Computed values

The (111) surface of Ni [Fm-3m] (4.0 Å film) was studied in EAM (force field), where its E_surf equals 1.44 J/m^2. Experiment gives Ni (fcc, Fm-3m) a mean surface energy of 1.8 J/m². The (110) surface plane of chalcopyrite AgGaS2 [I-42d, tetragonal] (thickness t = 8.0 Å) was studied in HSE06@PBE, where its E_vac − E_CBM equals 3.91 eV. Within rev-vdW-DF2, a neutral Mo-on-Te antisite (site 2 of 4) in MoSTe [P3m1] (36-atom cell) is found to have an average outward displacement of the defect's nearest neighbors of -0.147 angstrom and a largest displacement magnitude among host-lattice atoms of 0.156 angstrom. A nanosheet of Ti2N2ClBr [R3m, rhombohedral] (1-layer-thick film) was studied in rSCAN (remark: doubtful), where its E_vac − E_CBM equals 5.37 eV.